PBEsol gives VMoCo2Si2 (Pmn21) a formation energy per atom of -0.62 eV atom⁻¹.